At the DFT (r2SCAN) level, La2YRh4Ga3 [P-4m2] shows a mean imaginary part of the interband dielectric function from 800 to 2500 nm of 29.

According to r2SCAN+rVV10, RhGaO$_{3}$ [Cmc2$_{1}$, No. 36] has a band gap pressure coefficient of 10.8 meV/GPa, a calculated V(dE_g/dV) of -0.99 eV, a calculated dE_g^dir/d ln V of -0.97 eV and a bulk modulus B of 91.1 GPa.

According to r2SCAN+U+rVV10, VMgK$_{2}$Br$_{6}$ [P2$_{1}$/c, No. 14] has a mean V spin magnetic moment including the spin polarization it induces of 3 Bohr magnetons.

According to DFT (r2SCAN), In$_{4}$Rh$_{4}$Y$_{3}$ [Immm, No. 71] has an average net Bader charge per Y atom of 1.71 e, an average net Bader charge per Rh atom of -1.39 e and an average net Bader charge per In atom of 0.11 e.

At the DFT (r2SCAN) level, Pt$_{2}$HfMg [Cmcm, No. 63] shows a hafnium 5d density of states at the Fermi energy per eV per hafnium atom of 0.74 and a platinum 5d density of states at the Fermi energy per eV per platinum atom of 0.28.

According to DFT (r2SCAN), Rh$_{5}$TiP [P4/mmm, No. 123] has a compression modulus of 248 GPa.

According to r2SCAN+rVV10, CmPoBr [P4/nmm, No. 129] has a nearest-neighbour distance d(Cm–Br) of 3.09 Å and a nearest-neighbour distance d(Cm–Po) of 3.27 Å.

At the r2SCAN+U level, Ni$_{2}$CdAsO$_{6}$ [P1, No. 1] shows an energy above the hull (EAH) of 73 meV/atom and a theoretical density of 6.43 g/cm3.

According to r2SCAN+rVV10, SnAu$_{2}$BaS$_{4}$ [C222$_{1}$, No. 20] has a ΔE(VB1–VB2) of 0.71 eV.

At the DFT (r2SCAN) level, InTiHf$_{4}$ [C2/m, No. 12] shows a titanium site moment of 0.81 Bohr magnetons.

At the r2SCAN+rVV10 level, C$_{30}$H$_{20}$Co$_{2}$N$_{6}$O$_{8}$ [P$\bar{1}$, No. 2] shows an avg. Bader vol. (Co) of 9.2 Å^3, an avg. Bader vol. (C) of 9.3 Å^3, an avg. Bader vol. (O) of 15.9 Å^3, an avg. Bader vol. (N) of 12.2 Å^3 and an avg. Bader vol. (H) of 6.2 Å^3.

According to DFT (r2SCAN), Co$_{2}$YLa$_{2}$B$_{2}$N$_{3}$ [I4/mmm, No. 139] has an interband imaginary permittivity ε″ at 0.5 eV of 6.7, an interband imaginary permittivity ε″ at 0.75 eV of 6.8, an interband imaginary permittivity ε″ at 1 eV of 8.8, an interband imaginary permittivity ε″ at 1.25 eV of 11, an interband imaginary permittivity ε″ at 1.5 eV of 13 and an interband imaginary permittivity ε″ at 2 eV of 12.

At the r2SCAN+rVV10 level, Tb$_{4}$N$_{2}$Te$_{3}$ [Pnna, No. 52] shows a nearest-neighbour Tb–N distance of 2.23 Å and a nearest-neighbour Tb–Te distance of 3.06 Å.

According to DFT (r2SCAN), Ni2ZnIn2 [Immm] has an atomic volume of 15.7 Å^3/atom.

At the hybrid DFT (HSE06) level, KEuSe$_{2}$O$_{6}$ [C2/c, No. 15] shows a calculated E$_{g}$ (direct) of 2.43 eV.

According to DFT (r2SCAN), Ce$_{2}$PbSi$_{2}$S$_{8}$ [Cc, No. 9] has a number of 6s electrons per lead atom in filled states of 2.0, a centroid of the occupied Pb 6s PDOS (E$_{VBM}$ = 0) of -7.74 eV, a number of 6p electrons per lead atom in filled states of 1.4, a number of 5d electrons per cerium atom in filled states of 1.6, a number of 4f electrons per cerium atom in filled states of 1.2 and a centroid of the occupied Ce 4f PDOS (E$_{VBM}$ = 0) of -0.24 eV.

At the DFT (r2SCAN) level, alpha-Mo$_{3}$Sm$_{2}$O$_{12}$ shows a compression modulus of 76 GPa.

At the DFT (r2SCAN) level, IrFe$_{4}$Nb [F$\bar{4}$3m, No. 216] shows a Drude plasma frequency of 2.83 eV, a v$_{F}$,rms of 2.08 ×10⁵ m/s, a product of resistivity and mean free path of 17.1 ×10⁻¹⁶ Ω m² and a spin polarization of the current of 61 %.

According to DFT (r2SCAN), CrCeBaN$_{4}$ [P2$_{1}$/m, No. 11] has a number of 5p electrons per barium atom in filled states of 5.9, a centroid of the occupied Ba 5p PDOS (E$_{VBM}$ = 0) of -11.68 eV, a number of 5d electrons per cerium atom in filled states of 1.6, a centroid of the occupied Ce 5d PDOS (E$_{VBM}$ = 0) of -2.47 eV, a number of 4f electrons per cerium atom in filled states of 1.0 and a centroid of the occupied Ce 4f PDOS (E$_{VBM}$ = 0) of -0.94 eV.

According to DFT (r2SCAN), Mg$_{2}$RhO$_{5}$B [Pbam, No. 55] has a hole effective mass along the c axis of 2.3 m_e, a m$_{h}$* along a of 5.4 m_e and a hole effective mass along the b axis of 14 m_e.

According to r2SCAN+rVV10, PSiTe2Y4 [P2/m] has an elastic modulus c$_{11}$ of 135 GPa, an elastic modulus c$_{12}$ of 35.8 GPa, an elastic modulus c$_{13}$ of 48.1 GPa, an elastic modulus c$_{22}$ of 135 GPa, an elastic modulus c$_{23}$ of 49.3 GPa and an elastic modulus c$_{33}$ of 120 GPa.

According to DFT (r2SCAN), InCo$_{2}$Gd [Pmma, No. 51] has a magnitude of C$_{Q}$(In) of 92.5 MHz and a highest In NQR frequency of 15.3 MHz.

According to DFT (r2SCAN), W$_{2}$HoLiO$_{8}$ [P2/c, No. 13] has an elastic modulus c$_{11}$ of 204 GPa, an elastic modulus c$_{12}$ of 63.2 GPa, an elastic modulus c$_{13}$ of 82.6 GPa, an elastic modulus c$_{22}$ of 120 GPa, an elastic modulus c$_{23}$ of 66.2 GPa and an elastic modulus c$_{33}$ of 200 GPa.

According to GW (G0W0@r2SCAN), W$_{2}$Ba$_{3}$O$_{9}$ [R$\bar{3}$c, No. 167] has a calculated band gap of 5.64 eV.